First-principles data

With GGA-PBE, we obtain for monoclinic Sc<sub>2</sub>InAlN<sub>4</sub> (P2/m, monoclinic) (-3% biaxial strain in the (010) plane, other dimensions held) (remark: doubtful) an effective mass of electrons of 0.49 m₀.
Calculations on orthorhombic BaPbZr<sub>2</sub>O<sub>6</sub> (Pmm2, orthorhombic) with PW91 (remark: doubtful) yield an effective mass of electrons of 0.66 m₀.
With PBE+D3(BJ), we obtain for trigonal WMoS<sub>3</sub>Se (P3m1, trigonal) an effective mass of electrons of 0.53 m₀.
Calculations on a sheet of Ba3SO6 with GLLB-SC yield an effective mass of electrons of 0.61 m₀.
With GGA-PBE, we obtain for Ga4AlAs5 (R3m) an effective mass of electrons of 0.02 m₀.
With r²SCAN, we obtain for tetragonal K<sub>2</sub>Zn<sub>6</sub>O<sub>7</sub> (P4<sub>2</sub>/mnm, tetragonal) (+1.5% biaxial strain in the (100) plane, other dimensions held) an effective mass of electrons of 0.26 m₀.
Calculations on monoclinic MgZnO<sub>2</sub> (C2/m, monoclinic) (-1.2% uniaxial strain along [100]) with DFT-LDA yield an effective mass of electrons of 0.28 m₀.
Calculations on an ultrathin sheet of AuCuO<sub>4</sub>Br<sub>2</sub> with LDA+U yield an effective mass of electrons of 1.30 m₀.